TaMo3S8 [Imm2], -0.5% uniaxial strain along [001]
functional: PBE+D3(BJ)
remark: doubtful
DOS within ~0.4 eV of EF: 0.230 states/eV per atom

FeNi2 [Cmmm]
functional: PBE
DOS within ~0.4 eV of EF: 0.872 states/eV per atom
spin polarization ratio near the Fermi energy: -60.98 %
maximum spin magnetic moment on a single atom: 2.805 μB
relative energy vs. I4/mmm ordering: -20.95 meV per atom

Ti2SnMoS8 [C2/m]
functional: LAK
DOS within ~0.4 eV of EF: 0.377 states/eV per atom

AuCu₃O₈ [Amm2]
functional: r2SCAN
DOS within ~0.4 eV of EF: 0.431 states/eV per atom

MnPtTe2 [P-3m1]
functional: LDA
DOS within ~0.4 eV of EF: 0.789 states/eV per atom
maximum spin magnetic moment on a single atom: 2.851 μB

Pt2HgTe3 [P-3m1]
functional: r2SCAN
DOS within ~0.4 eV of EF: 0.226 states/eV per atom

ordered HfMoSe₂.₅Te₁.₅ [P3m1]
functional: PBE+D3(BJ)
DOS within ~0.4 eV of EF: 0.402 states/eV per atom

NbMoCu₃Al₃ [Pm]
functional: PBE
DOS within ~0.4 eV of EF: 0.555 states/eV per atom

ordered WSnS₁.₅Se₂.₅ [Pm]
functional: PBE+D3(BJ)
DOS within ~0.4 eV of EF: 0.381 states/eV per atom

TiSSe [P-3m1]
functional: PBE+D3(BJ)
DOS within ~0.4 eV of EF: 0.397 states/eV per atom
relative energy vs. the P-6m2 ordering with 0% heteroatomic pairs: 0.551 meV per atom

ordered WGe₀.₅Si₁.₅ [Cmmm]
functional: PBEsol
DOS within ~0.4 eV of EF: 0.161 states/eV per atom
G_VRH: 187.3 GPa
E_Hill: 438.5 GPa

AuAlSb₄O₁₂ [P2/m]
functional: PBE+U
remark: doubtful
DOS within ~0.4 eV of EF: 0.103 states/eV per atom

TaAlN₂ [P-6]
functional: LDA
DOS within ~0.4 eV of EF: 0.211 states/eV per atom

ordered Cu₃Sn₀.₅Si₀.₂₅Ge₀.₂₅ [Fmm2], ε_biax = -2% in the (010) plane
functional: PBE
DOS within ~0.4 eV of EF: 0.255 states/eV per atom
avg. in-plane stress (+ = tension): -2.884 GPa

ordered WGe₀.₆Si₁.₄ [Fmm2], ε_biax = +0.75% in the (001) plane
functional: SCAN
DOS within ~0.4 eV of EF: 0.136 states/eV per atom

Bi2TaSe3 [P3m1]
functional: PBE+D3(BJ)
DOS within ~0.4 eV of EF: 0.550 states/eV per atom

Ru₂Hg₂O₇ [Fd-3m]
functional: r2SCAN+rVV10
DOS within ~0.4 eV of EF: 0.657 states/eV per atom

TiGeSi [P2]
functional: PBE
DOS within ~0.4 eV of EF: 0.377 states/eV per atom

TiV₂NbO₈ [C2/m], ε_biax = +2.4% in the (010) plane
functional: PBE
DOS within ~0.4 eV of EF: 0.458 states/eV per atom
spin polarization ratio near the Fermi energy: 89.02 %
maximum spin magnetic moment on a single atom: 1.356 μB
strain energy per atom: 12.34 meV per atom
avg. in-plane stress (+ = tension): 7.726 GPa

Co₄B₃ [C2/c], at a pressure of 5 GPa
functional: PBEsol
remark: doubtful: the average over energy may be far from the value at the Fermi level itself, and can even change the other way
DOS within ~0.4 eV of EF: 0.908 states/eV per atom

SiGe₂Sb₄ [P2₁/m]
functional: r2SCAN
DOS within ~0.4 eV of EF: 0.343 states/eV per atom

Pb2SnNb3O9 [P-3m1], +1% uniaxial strain along [11-20]
functional: PBEsol
DOS within ~0.4 eV of EF: 0.355 states/eV per atom
strain energy per atom: 0.185 meV per atom
uniaxial stress (tension positive): 0.615 GPa

NbTi₃Si₈ [Pmm2]
functional: PBE
remark: doubtful: the average over energy may be far from the value at the Fermi level itself, and can even change the other way
DOS within ~0.4 eV of EF: 0.329 states/eV per atom

titanium aluminum carbide 312 MAX phase
functional: optB88-vdW
DOS within ~0.4 eV of EF: 0.332 states/eV per atom

rutile VO2 [P42/mnm], spins alternating (101) planes
functional: PBE
DOS within ~0.4 eV of EF: 0.779 states/eV per atom
maximum spin magnetic moment on a single atom: 0.388 μB
energy relative to the ferromagnetically initialized configuration: 81.01 meV per V atom

TaCr₅N₆ [P-6m2], ε_biax = +3% in the (0001) plane
functional: r2SCAN
DOS within ~0.4 eV of EF: 0.763 states/eV per atom

Ti₂PtNiSi₂ [Pmn2₁], ε_biax = -0.75% in the (010) plane
functional: PBEsol
DOS within ~0.4 eV of EF: 0.458 states/eV per atom
strain energy per atom: 1.875 meV per atom
avg. in-plane stress (+ = tension): -2.763 GPa

Pd₄Au₃Ag₂In₃ [P-3m1], at a pressure of 3 GPa
functional: SCAN
DOS within ~0.4 eV of EF: 0.319 states/eV per atom

AgRu [P-6m2]
functional: PBE
DOS within ~0.4 eV of EF: 1.326 states/eV per atom

CuAuSb [P4/nmm]
functional: r2SCAN
DOS within ~0.4 eV of EF: 0.350 states/eV per atom

Ru₅GeSi₂ [P2/m]
functional: PBEsol
remark: doubtful: the average over energy may be far from the value at the Fermi level itself, and can even change the other way
DOS within ~0.4 eV of EF: 0.776 states/eV per atom

Ti₃W₃Al₂C₄ [P3m1]
functional: PBEsol
DOS within ~0.4 eV of EF: 0.375 states/eV per atom